[SevenNet-0 (machine-learned potential)] CsKSb2O4 in C2: average volume per atom = 23.4 Å^3/atom
[PET-MAD-S 1.6 (machine-learned potential)] Hf3N2 in R3m: average volume per atom = 13.8 Å^3/atom
[MACE-MPA-0 (machine-learned potential)] rhombohedral MgAl2HfO6 in R3: average volume per atom = 10.0 Å^3/atom
[SevenNet-l3i5 (machine-learned potential)] Sr4YSc7O16 in Pm: average volume per atom = 13.1 Å^3/atom
[GAM] TiVC in P21/m: average volume per atom = 11.7 Å^3/atom
[r²SCAN+rVV10] tetragonal WCu in P4/mmm: average volume per atom = 13.6 Å^3/atom
[SOGGA] orthorhombic TiAgZnIn in Cmm2: average volume per atom = 16.7 Å^3/atom
[optPBE-vdW] Sc2GeTe in P63/mmc: average volume per atom = 23.7 Å^3/atom